ZrMoN in No. 129 by r²SCAN, quasi-harmonic to first order → r²SCAN orientation-averaged coefficient of linear thermal expansion at 300 K 5.9 ppm/°C, mean linear CTE (300–1000 K, r2SCAN) 6.7 ppm/°C, mode-averaged Grüneisen parameter at 300 K calculated with the r²SCAN functional 1.73, constant-volume thermal pressure coefficient at 300 K from the r2SCAN functional 4.44 MPa/K, linear thermal expansion coefficient along the a axis at 300 K (r2SCAN) 6.7 ppm/°C, α_b (300 K, r2SCAN) 6.7 ppm/°C
TlAgHgSe3 in No. 8 by HSE06 → ρ_calc 7.05 g/cm3, energy relative to competing phases 7 meV atom⁻¹